heavily vanadium-doped silicon (Fd-3m, 3.12% of sites substituted, 1.5×10²¹ cm⁻³), periodic array of neutral dopants, at the undoped r2SCAN lattice, no spin-orbit coupling by r2SCAN meta-GGA (remark: not checked against measurements; its carriers are neither clearly free nor bound) → ΔE_C on doping (host-core aligned) 0.116 eV, unfolded weight at the conduction band edge E_c 61 %, percentage contribution of vanadium to the conduction band minimum (CBM) 19 %, minority-spin CBM minus majority-spin CBM -0.055 eV
PtSSe/SnS2 heterobilayer (PtSSe on top, ordered S-Pt-Se from the bottom) at the midpoint between the AbC AcB and AbC BaC stackings, sites lettered from the bottom, anions in capitals, strained to a common lattice by optB86b-vdW (remark: not checked against measurements) → potential step ΔV (upper minus lower vacuum) 620.7 mV
α-alumina, point defect Co_{Al}, net spin 3 μB at charge -1 and 2 μB at charge -2 by HSE06 hybrid DFT (remark: such values missed their lab check) → full width at half maximum of the emission band at 0 K for hole capture at charge -2 0.74 eV
AlEt3 adsorbed on fluorinated bixbyite Y2O3(111), with 3.1 bridging F per nm², coverage 0.52 per nm², intact by r2SCAN+rVV10 → deformation energy of the substrate 0.34 eV, deformation energy of the adsorbate 0.72 eV, adsorbate-surface interaction energy E_int at the adsorbed geometry -3.79 eV, nonlocal dispersion component of E_ads -0.59 eV
a parallel bilayer of MoSi2N4 in AbBcBbA AbBcBbA stacking, under a vertical pressure of 1 GPa, sites lettered from the bottom, anions in capitals by DFT-LDA (remark: not checked against measurements) → energy (enthalpy) relative to AbBcBbA BcCaCcB stacking 66.16 meV per unit cell, vertical separation between the closest atomic planes of neighboring layers 3.394 Å
aqueous [Ag(C2H7NO)(OH)], linear, singlet, ligand bound by 1 amine N, protonated at alcohol O; ligand, in any protonation state: ethanolamine by ωB97M-V/SMD//B3LYP-D4 with no outer waters → Wiberg bond order between silver and the ligand's amine nitrogen 0.28, Wiberg bond order of the Ag–hydroxide bond 0.32
short-circuited capacitor of tetragonal P4mm PbZr0.5Ti0.5O3(001) with Ni-terminated NiAl(001) electrodes, 16 cation planes thick, ending in (Zr,Ti)O2 below and PbO above, ordered alloy, CsCl-type NiAl strained to fit the film, abrupt single-domain model, at the bottom electrode by r2SCAN+rVV10 (remark: this method missed its lab check; carriers spilled into the film in r2SCAN+rVV10, so barriers and fields reflect a pinned band edge, not the interface; includes any change in the interface's bonding) → ΔΦ_B for electrons (P away from electrode − P toward electrode) 1.51 eV, effective screening length λ_eff 0.093 Å
the aqueous cleavage of the Zr-O bond of Zr(OH)3-OZr(OH)3 (a cluster model of ZrO2) by HF, 2 further explicit waters, etchant at 1 mol/L, an alternative to the lowest path found, a path on which the metal first binds the new group by r2SCAN-D4/SMD//B3LYP-D4 (remark: this method missed its lab check; the metal has fewer neighbors than in many solids, so may react far more easily than its film; the metal may hold too few waters; ωB97M-V's barriers on metals are below measured ones; forms with a further bridge, which can be much lower, were left out) → effective activation Gibbs energy at 25 °C (maximum rise above the lowest preceding minimum, reactants included) 45.7 kJ/mol
amorphous oxide of In and Ga in the atomic ratio 2:1, O atom (of a hydroxyl; neighbours In at 2.22 Å (which has 5 O), Ga at 2.22 Å (6 O), In at 2.43 Å (6 O); H at 0.971 Å; 0.97 Å from the defect) at interstitial H (charge +1; as a hydroxyl; nearest metals In at 2.6 Å, Ga at 2.6 Å, In at 2.7 Å, In at 2.8 Å and In at 3.5 Å) by r2SCAN ΔSCF (remark: a learned potential made the glass; without the cell's charged background, about 0.2 eV higher per unit of positive charge) → O 1s BE shift vs. mean O BE of the defect-free film 1.64 eV
(110) facet of CuCl, ligand transfer Cl* + Al(CH3)3 → CH3* + AlCl(CH3)2, which hands CH3 to a top Cu atom (originally bonded to 3 Cl), 1.60 nm² cell by r2SCAN+rVV10 (remark: this method missed its lab check on barriers; no saddle was found; the product has a lower form; the whole slab distorted, so it may not be the real surface) → intrinsic activation energy (relative to the adsorbed reactant) 1.42 eV
Si–O bond-breaking reaction of H3PO4 with the hafnium silicate cluster Si(OH)3-OHf(OH)3 in water, 3 further explicit waters, etchant at 1 mol/L, associative path by ωB97M-V/SMD//B3LYP-D4 (remark: this method missed its lab check; includes the metal's uptake of water; the metal may hold too few waters; forms with a further bridge, which can be much lower, were left out) → ΔE(IM3, adduct) relative to separated reactants -111.1 kJ/mol, ΔE_el(separated reactants → TS4, Si–O scission) -94.8 kJ/mol
amorphous form of HfOF2, reaction Hf(acac)2* + F* + Sn(acac)2(g) → Hf(acac)3* + SnF(acac)(g) at a top Hf atom (originally bonded to 6 F), 1.39 nm² cell by r2SCAN+rVV10 (remark: not checked against measurements; a state may be metastable; crowded by its periodic images; one site of one small amorphous model) → reaction energy of ligand uptake -0.43 eV
non-crystalline In–Ga–Zn oxide with [In]:[Ga]:[Zn] = 10:1:1, In atom (bonded to 6 O; 2.45 Å from the defect) at an O vacancy (charge +2; the missing O was bonded to 2 In and 1 Ga; nearest metals Ga at 2.1 Å, In at 2.4 Å, In at 2.4 Å, Zn at 2.9 Å and In at 3.5 Å) by r2SCAN meta-GGA (remark: not checked against measurements; a learned potential made the glass; without the cell's charged background, about 0.2 eV higher per unit of positive charge; with the core hole its sign may differ) → In 1s XPS binding energy shift (initial-state approximation) referenced to the mean of all In sites in the defect-free film -0.14 eV, initial-state ΔBE(In 1s) vs. the same atom without the defect 0.14 eV
gas-phase dissociative electron attachment e⁻ + Sn(NHMe)(NEtMe) → Sn(NEtMe) + NHMe⁻ by CCSD(T)//ωB97X-D3(BJ) (remark: not checked against measurements) → thermochemical threshold at 0 K 2.51 eV
wurtzite-structure GaN containing 25 at.% strontium and 25 at.% silicon relative to total cations, stress-free, one quasi-random Ga24Sr12Si12N48 cell by r2SCAN+rVV10 (remark: not checked against measurements) → piezoelectrically stiffened longitudinal sound velocity along the c axis 7.09 km s⁻¹
reduction half-reaction [WF4(OH)(H2O)] + H⁺ + e⁻ ⇌ [WF4(H2O)2] in aqueous solution by PBE0-D3(BJ)/SMD//B3LYP-D4 with no outer waters (remark: the same calculation in ωB97M-V/SMD missed its lab check; the method's mean absolute error on like measurements is 0.38 V) → standard electrode potential relative to the standard hydrogen electrode (SHE) -0.34 V
zirconium disilicide (#63), C49 structure, axes c < a < b, in tension along [010], other stresses relaxed by DFT (PBEsol) (remark: the same calculation in r2SCAN missed its lab check) → ideal strength in tension (first peak of the true stress vs. strain curve) 20.4 GPa
amorphous SiO2 with 4.1 OH per nm², band of the Si-O stretch of O bonded to Hf and Si (mixed with the symmetric Hf-O stretch of O bonded to Hf and Si; motion of the slab's own bonds; the higher in wavenumber of 2 such; one mode per cell) at the reacting site after the step (O)2HfCl2* + H2O → (O)2HfCl(OH)* + HCl (earlier: HfCl4 binds at O-H and loses Cl as HCl, then the grafted group loses Cl as HCl to another O-H), 1.5 nm² cell by rev-vdW-DF2 (remark: not checked against measurements; one small patch, and a learned potential made the glass; the product may have lower forms) → infrared intensity per cell for polarization perpendicular to the surface 310 km/mol
Si3N4 (P31c), α-Si3N4-type structure, in tension along [2-1-10], other stresses relaxed by HSE06 on r2SCAN geometries (remark: the same calculation in r2SCAN missed its lab check) → theoretical tensile strength (estimated at the strain of the r2SCAN stress peak) 53.6 GPa
reaction AlH2(Me-amd)* → AlH(Me-amd)* + H* on Al/Cu-terminated θ-CuAl2(101), Me-amd: N,N'-dimethylacetamidinate by r2SCAN+rVV10//rev-vdW-DF2 (remark: the same calculation in rev-vdW-DF2 missed its lab check; no saddle, as the path falls straight to the products) → top of the proposed energy profile, referenced to the adsorbed reactant 0.17 eV, E_max(proposed path) − E(gas-phase reactant) -1.71 eV
reaction Pt(CH3)2(CO)2* → Pt(CH3)(CO)2* + CH3* on Si-terminated PtSi(011) (axes b < a < c) precovered with 2.5 H per nm², 1.58 nm² cell by RPBE//rev-vdW-DF2 → TS energy vs. gas-phase reactant 0.17 eV, E_TS(covered) − E_TS(clean), both relative to the gas phase -0.07 eV
wurtzite zinc oxide (#186), (Ag_{Zn} + V_{Zn}) complex, net spin 1 μB at charge -2 and 0 μB at charge -3 by HSE06 hybrid DFT (remark: the pair isn't bound at some charges; such values missed their lab check) → full width at half maximum of the emission band at 0 K for hole capture at charge -3 0.35 eV
bare tetragonal SrTiO3(001), SrO-ended, ordered monolayer of the amine C6H7N (R-NH2 → RNH2*, R = phenyl), 2.2 molecules per nm², 2 per cell by BEEF-vdW on rev-vdW-DF2 geometries (remark: not checked against measurements; protons moved, so the layer isn't quite the equation's product) → energy change per molecule on reaction of the gas with the uncoated surface (negative if energy is released) -0.97 eV
the aqueous cleavage of the Si-O bond of SiF3-OGa(OH)2(H2O) (a cluster model of a silicate of Ga) by water, 3 further explicit waters, in pure water, associative path by PBE0-D3(BJ)/SMD//B3LYP-D4 (remark: this method missed its lab check; the metal has fewer neighbors than in many solids, so may react far more easily than its film; the metal may hold too few waters; forms with a further bridge, which can be much lower, were left out) → effective activation Gibbs energy at 25 °C (maximum rise above the lowest preceding minimum, reactants included) 42.1 kJ/mol, per-bond log10 TST rate (rate in s⁻¹) in water alone at T = 25 °C 5.4